Calculated properties

[HISS] monoclinic HfO2 (P21/c), interstitial Ru, net spin 0 μB at charge 0 and 1 μB at charge -1, in a metastable form at charge -1 (remark: one charge is never the lowest (negative U)): offset ΔQ of the potential energy curve minima for charge states 0 and -1 = 1.80 amu^½ Å, largest atomic displacement between the 0 and -1 charge states = 0.09 Å